When the (001) surface of SbVO4 (P21/c) (10.3 Å film) is calculated with HISS (remark: not the ground state; doubtful: it includes the strain energy of another functional's geometry), the surface energy per unit area is 2.2 J/m2.

We ran GGA-PBEsol on Hf2GeSb (R3m) and found that its density of states within about 0.4 eV of the Fermi energy is 0.512 states/eV per atom.

We ran HSE on the Mg$_{2}$Zn$_{2}$S$_{3}$Te (010) surface (Cm) (4.0 Å film) and found that its E$_{vac}$ − E$_{VBM}$ is 6.8 eV.

When Ti-site Hf ($\mathrm{Hf_{Ti}}$) (site 1 of 2) in Ti$_{2}$VMoC$_{4}$ (R3m) (1 in 8) is calculated with GGA-PBEsol (remark: doubtful: the cells may differ in a second way, such as a distortion that only some of them made, so their differences needn't come from the stated change), the energy of substitution is 0.3 eV.

We ran r²SCAN on Ga-site Sn ($\mathrm{Sn_{Ga}}$) (next to 8 Ga and 4 La) in LaScGa$_{6}$ (P4/mmm) (1 in 24) and found that its density of states within about 0.4 eV of the Fermi energy is 0.406 states/eV per atom.

When a (11-20) film of HfAgZn (about 9 Å thick, with Au for the outermost Ag) is calculated with BEEF-vdW, the density of states within about 0.2 eV of the Fermi energy is 0.963 states/eV per atom.

When the RbCdIrCl$_{6}$ (11-20) surface (P312) (6.5 Å film) is calculated with r²SCAN, the calculated direct band gap is 1.218 eV.

When neutral antisite Ru on the Rh sublattice ($\mathrm{Ru_{Rh}}$) in RuRh$_{2}$Pt$_{6}$ (C2/m) (36-atom cell, from the pure elements) is calculated with SCAN+rVV10 (remark: doubtful: it includes the strain energy of another functional's geometry), the formation energy E$_{f}$ is 0.0 eV.

When Ga2SSeTe(0 1 0) (Cm, monoclinic) (film thickness 9.7 Å) is calculated with DFT-LDA (remark: doubtful: it includes the strain energy of another functional's geometry), the surface energy per unit area is 0.4 J/m2.

When the La$_{2}$NiSn$_{4}$ (110) surface (Amm2) (4.8 Å film) is calculated with GGA-PBEsol, the workfunction is 3.4 eV.

We ran DFT-LDA on TiAl2 (P63/mmc) and found that its density of states within about 0.4 eV of the Fermi energy is 0.512 states/eV per atom.

When neutral antisite In on the Ir sublattice ($\mathrm{In_{Ir}}$) (4-fold site) in SrIr$_{2}$In$_{2}$ (P4/nmm) (30-atom cell) is calculated with HSE12s, the density of states within about 0.4 eV of the Fermi energy is 0.373 states/eV per atom.

We ran HSE on the Rh$_{3}$NiGa$_{2}$ (110) surface (P4/mmm) (6.3 Å film) (remark: doubtful: it includes the strain energy of another functional's geometry) and found that its surface energy per unit area is 1.6 J/m2.

We ran r2SCAN+D3(BJ) on Ta$_{3}$Ru$_{2}$Al (P4/mmm) and found that its density of states within about 0.4 eV of the Fermi energy is 0.650 states/eV per atom.

We ran DFT-LDA on Hf$_{4}$ZrTiN$_{4}$O$_{6}$ (Cm) (remark: doubtful: it includes the strain energy of another functional's geometry) and found that its energy of mixing ΔE$_{mix}$ (reference states: Hf$_{2}$TiN$_{2}$O$_{3}$ and Hf$_{2}$ZrN$_{2}$O$_{3}$, both in space group Amm2) is 4.398 meV atom⁻¹.

When the OsGa$_{2}$ (001) surface (Fddd) (4.3 Å film) is calculated with LAK (remark: doubtful), the workfunction is 4.5 eV.

We ran r²SCAN on the (0001) surface of CoNi2Al4 (R-3m) (12.9 Å film) and found that its surface energy per unit area is 1.8 J/m2.

When the Ti$_{4}$GaGeN$_{2}$ (11-20) surface (P-6m2) (6.0 Å film) is calculated with PET-OMAD-S (machine-learned potential), the surface energy per unit area is 2.2 J/m2.

When the IrCo$_{4}$Pt (10-10) surface (P-3m1) (9.0 Å film) is calculated with r²SCAN, the density of states within about 0.2 eV of the Fermi energy is 0.840 states/eV per atom, the DOS spin polarization near E$_{F}$ is -49.85 % and the largest atomic spin magnetic moment is 2.185 μB.

We ran HSE on Sn$_{3}$Pb (I-42d) (remark: doubtful: the k-mesh, or the interpolation on it, may be too coarse) and found that its density of states within about 0.4 eV of the Fermi energy is 0.438 states/eV per atom.

We ran rVV10 on VSnPt$_{2}$Se$_{8}$ (C2/m) and found that its bulk modulus B is 49 GPa.

When O-site N ($\mathrm{N_{O}}$) in Cs$_{2}$RbOCl (Cmcm) (1 in 6) is calculated with r²SCAN, the cell length a is 4.303 Å, the unit-cell edge length b is 14.90 Å, the lattice parameter c is 10.67 Å, the ⟨d⟩ from the doped site to its 6 NNs is 2.986 Å and the relative change in mean atomic volume is 1.296 %.

When Pd$_{5}$SnSe (P4/mmm) is calculated with HSE, the density of states within about 0.4 eV of the Fermi energy is 0.448 states/eV per atom.

We ran GGA-PBEsol on In$_{2}$Al$_{2}$BP$_{5}$ (Cm) and found that its volume per atom is 20 A^3/atom.

We ran HSE on the UCuGa (10-10) surface (P6$_{3}$/mmc) (4.0 Å film) (remark: doubtful: it includes the strain energy of another functional's geometry) and found that its surface energy per unit area is 1.5 J/m2.

We ran PET-OMat-S (machine-learned potential) on ScNiZnAl (Imm2) and found that its volume per atom is 15 A^3/atom.

When the MgPt$_{2}$Al (100) surface (I4/mmm) (4.1 Å film) is calculated with r²SCAN, the calculated energy gap is 0.0 eV.

When neutral Cu in an interstitial position ($\mathrm{Cu_{i}}$) in CdHgSeTe (P3m1) (48-atom cell) is calculated with GGA-PBEsol, the calculated E$_{LUMO}$ − E$_{HOMO}$ is 0.000 eV.

When the (10-10) surface of Ti3MoAl2 (P-3m1) (3.9 Å film) is calculated with r2SCAN+rVV10+SOC (remark: doubtful: it includes the strain energy of another functional's geometry), the surface energy per unit area is 2.6 J/m2.

We ran r²SCAN on Si-site Bi ($\mathrm{Bi_{Si}}$) in SiWO$_{5}$ (C2/c) (1 in 4) and found that its total spin magnetic moment of the cell is 1 μB and its largest atomic spin magnetic moment is 0.198 μB.

When O-site N ($\mathrm{N_{O}}$) in Y$_{2}$Sc$_{6}$O (Fm-3m) (1 in 4) is calculated with r²SCAN, the energy of substitution is 2.4 eV.

We ran HSE on the (100) surface of PtAg2 (P2/m) (13.8 Å film) and found that its density of states within about 0.2 eV of the Fermi energy is 0.305 states/eV per atom.